First-principles data

We ran PBEsol ΔSCF on r2SCAN+rVV10 geometries on a surface Ir atom (bonded to 9 Ir, and to N of the adsorbate; 0.1 Å above the adsorbate-free surface's top heavy atom; one of 2 alike) beside the adsorbed product of the step N2H4 → NH2* + NH2* (N2H4 dissociates at its N-N bond) on clean Ir(111) (at a coverage of 0.98/nm²) (remark: the product may have lower forms) and found that its core-level Ir 4f7/2 binding energy (from the Fermi level, calibrated to one measured line) is 60.77 eV and its core-level Ir 4f7/2 binding-energy shift (relative to the substrate's own line) is -0.04 eV.